Simulation summary

We ran r2SCAN+rVV10 on a-SiO<sub>2</sub>–CaO (55.4 mol% SiO<sub>2</sub>, 44.6 mol% CaO) (remark: a learned potential made the glass; this method failed its lab check; its conductivities tend to be low) and found that its Allen-Feldman thermal conductivity at 300 K is 0.821 W/(m K) and its thermal diffusivity at 300 K is 0.405 mm²/s.

We ran r2SCAN+rVV10 on a-In<sub>0.82</sub>Mg<sub>0.18</sub>O<sub>1.41</sub> (remark: a learned potential made the glass; this method failed its lab check; its conductivities tend to be low) and found that its Allen-Feldman thermal conductivity at 300 K is 0.792 W/(m K) and its thermal diffusivity at 300 K is 0.313 mm²/s.

When amorphous Al52Si48 oxide is calculated with r2SCAN+rVV10 (remark: a learned potential made the glass; this method failed its lab check; its conductivities tend to be low), the Allen-Feldman thermal conductivity at 300 K is 1.05 W/(m K) and the thermal diffusivity at 300 K is 0.522 mm²/s.

When a-Hf<sub>0.85</sub>Ta<sub>0.09</sub>Si<sub>0.06</sub>O<sub>2.045</sub> is calculated with r2SCAN+rVV10 (remark: a learned potential made the glass; this method failed its lab check; its conductivities tend to be low), the Allen-Feldman thermal conductivity at 300 K is 0.844 W/(m K) and the thermal diffusivity at 300 K is 0.334 mm²/s.

When a-Si–H (74 at.% Si and 26 at.% H, mass density 1.986 g cm⁻³) is calculated with r2SCAN+rVV10 (remark: a learned potential made the glass; this method failed its lab check; its conductivities tend to be low), the Allen-Feldman thermal conductivity at 300 K is 0.541 W/(m K) and the thermal diffusivity at 300 K is 0.332 mm²/s.

We ran r2SCAN+rVV10 on a-Hf<sub>0.57</sub>Si<sub>0.35</sub>Mg<sub>0.08</sub>O<sub>1.92</sub> (remark: a learned potential made the glass; this method failed its lab check; its conductivities tend to be low) and found that its Allen-Feldman thermal conductivity at 300 K is 0.652 W/(m K) and its thermal diffusivity at 300 K is 0.291 mm²/s.

We ran r2SCAN+rVV10 on a-Nb<sub>0.5</sub>Ta<sub>0.5</sub>O<sub>2.5</sub> (remark: a learned potential made the glass; this method failed its lab check; its conductivities tend to be low) and found that its Allen-Feldman thermal conductivity at 300 K is 0.703 W/(m K) and its thermal diffusivity at 300 K is 0.331 mm²/s.

We ran r2SCAN+rVV10 on a-Si–N–H (45 at.% Si, 15 at.% N and 40 at.% H, mass density 2.065 g cm⁻³) (remark: a learned potential made the glass; this method failed its lab check; its conductivities tend to be low) and found that its Allen-Feldman thermal conductivity at 300 K is 0.580 W/(m K) and its thermal diffusivity at 300 K is 0.318 mm²/s.

We ran r2SCAN+rVV10 on a-Hf<sub>0.71</sub>Ta<sub>0.29</sub>O<sub>2.145</sub> (remark: a learned potential made the glass; this method failed its lab check; its conductivities tend to be low) and found that its Allen-Feldman thermal conductivity at 300 K is 0.829 W/(m K) and its thermal diffusivity at 300 K is 0.331 mm²/s.

We ran r2SCAN+rVV10 on a-Zr<sub>0.5</sub>Ta<sub>0.28</sub>Nb<sub>0.22</sub>O<sub>2.25</sub> (remark: a learned potential made the glass; this method failed its lab check; its conductivities tend to be low) and found that its Allen-Feldman thermal conductivity at 300 K is 0.849 W/(m K) and its thermal diffusivity at 300 K is 0.359 mm²/s.

We ran r2SCAN+rVV10 on a-Ta<sub>0.59</sub>Sc<sub>0.23</sub>Ti<sub>0.13</sub>La<sub>0.05</sub>O<sub>2.155</sub> (remark: a learned potential made the glass; this method failed its lab check; its conductivities tend to be low) and found that its Allen-Feldman thermal conductivity at 300 K is 0.781 W/(m K) and its thermal diffusivity at 300 K is 0.330 mm²/s.

We ran r2SCAN+rVV10 on amorphous 44.4ZnO-38.6SnO2-17In2O3 (mol%) (remark: a learned potential made the glass; this method failed its lab check; its conductivities tend to be low) and found that its Allen-Feldman thermal conductivity at 300 K is 0.802 W/(m K) and its thermal diffusivity at 300 K is 0.311 mm²/s.

We ran r2SCAN+rVV10 on a-SiAlO<sub>x</sub>N<sub>y</sub> (Si:Al = 60:40, O:N = 68:32) (remark: a learned potential made the glass; this method failed its lab check; its conductivities tend to be low) and found that its Allen-Feldman thermal conductivity at 300 K is 1.18 W/(m K) and its thermal diffusivity at 300 K is 0.563 mm²/s.

When a-Zn<sub>0.6</sub>Al<sub>0.4</sub>O<sub>1.2</sub> is calculated with r2SCAN+rVV10 (remark: a learned potential made the glass; this method failed its lab check; its conductivities tend to be low), the Allen-Feldman thermal conductivity at 300 K is 0.837 W/(m K) and the thermal diffusivity at 300 K is 0.324 mm²/s.

When amorphous Si65Mg35 oxynitride with 56% N is calculated with r2SCAN+rVV10 (remark: a learned potential made the glass; this method failed its lab check; its conductivities tend to be low), the Allen-Feldman thermal conductivity at 300 K is 1.24 W/(m K) and the thermal diffusivity at 300 K is 0.564 mm²/s.

When a-Sc<sub>0.5</sub>Ta<sub>0.5</sub>O<sub>2</sub> is calculated with r2SCAN+rVV10 (remark: a learned potential made the glass; this method failed its lab check; its conductivities tend to be low), the Allen-Feldman thermal conductivity at 300 K is 0.904 W/(m K) and the thermal diffusivity at 300 K is 0.358 mm²/s.

We ran r2SCAN+rVV10 on amorphous Ge23Si5Te62Se10 (remark: a learned potential made the glass; this method failed its lab check; its conductivities tend to be low) and found that its Allen-Feldman thermal conductivity at 300 K is 0.121 W/(m K) and its thermal diffusivity at 300 K is 0.104 mm²/s.

We ran r2SCAN+rVV10 on amorphous Si35Ti7Te58 oxide (remark: a learned potential made the glass; this method failed its lab check; its conductivities tend to be low) and found that its Allen-Feldman thermal conductivity at 300 K is 0.558 W/(m K) and its thermal diffusivity at 300 K is 0.284 mm²/s.

When a-As<sub>0.13</sub>Te<sub>0.87</sub> is calculated with r2SCAN+rVV10 (remark: a learned potential made the glass; this method failed its lab check; its conductivities tend to be low), the Allen-Feldman thermal conductivity at 300 K is 0.144 W/(m K) and the thermal diffusivity at 300 K is 0.125 mm²/s.

We ran r2SCAN+rVV10 on a-Zr<sub>0.93</sub>La<sub>0.07</sub>O<sub>1.965</sub> (remark: a learned potential made the glass; this method failed its lab check; its conductivities tend to be low) and found that its Allen-Feldman thermal conductivity at 300 K is 1.02 W/(m K) and its thermal diffusivity at 300 K is 0.408 mm²/s.

We ran r2SCAN+rVV10 on a-Hf<sub>0.51</sub>Al<sub>0.2</sub>Y<sub>0.15</sub>La<sub>0.14</sub>O<sub>1.755</sub> (remark: a learned potential made the glass; this method failed its lab check; its conductivities tend to be low) and found that its Allen-Feldman thermal conductivity at 300 K is 0.792 W/(m K) and its thermal diffusivity at 300 K is 0.328 mm²/s.

We ran r2SCAN+rVV10 on a-Ta<sub>0.42</sub>Hf<sub>0.3</sub>Sr<sub>0.15</sub>Zr<sub>0.13</sub>O<sub>2.06</sub> (remark: a learned potential made the glass; this method failed its lab check; its conductivities tend to be low) and found that its Allen-Feldman thermal conductivity at 300 K is 0.710 W/(m K) and its thermal diffusivity at 300 K is 0.308 mm²/s.

We ran r2SCAN+rVV10 on a-Ge<sub>0.1</sub>Sb<sub>0.11</sub>Se<sub>0.79</sub> (remark: a learned potential made the glass; this method failed its lab check; its conductivities tend to be low) and found that its Allen-Feldman thermal conductivity at 300 K is 0.133 W/(m K) and its thermal diffusivity at 300 K is 0.104 mm²/s.

We ran r2SCAN+rVV10 on a-Si<sub>0.19</sub>Sb<sub>0.43</sub>Te<sub>0.1</sub>Se<sub>0.28</sub> (remark: a learned potential made the glass; this method failed its lab check; its conductivities tend to be low) and found that its Allen-Feldman thermal conductivity at 300 K is 0.135 W/(m K) and its thermal diffusivity at 300 K is 0.108 mm²/s.